Task: estimate the hybrid DFT (HSE06) result for an O_C-Sc_Si pair in 4H-silicon carbide (4H polytype, charge 0, spin 1/2, on the hexagonal site of C and the quasi-cubic site of Si, about C1 symmetry, nucleus: Si with 4 C at 1.87 to 1.89 Å, 2.92 Å from the atom with the most spin) (remark: the isotropic part lacks core polarization).
Answer: isotropic ²⁹Si hyperfine coupling a -48.6 MHz and axial ²⁹Si hyperfine coupling b (A∥ = a + 2b) -3.32 MHz